First-principles data

crystal	symmetry	functional	computed minimum vertical gap between the valence and conduction bands [eV]	calculated density [g/cc]	E_hull (compound itself excluded from the hull) [meV/atom]
LiAlC	F-43m, no. 216	PBE0	5.13	2.63	26